First-principles data

compound	symmetry	method	theoretical bandgap energy [eV]
rhombohedral Au-In compound Au5In	R32, No. 155	AM05	0.00